{"formula": "YbNiAl", "sg": "P-62m", "xc": "r2SCAN meta-GGA", "formation energy [eV/atom]": -0.49}